Simulation summary

formula, space group, method, mean atomic volume [Å3/atom]
La2NiPt, Amm2, r²SCAN, 24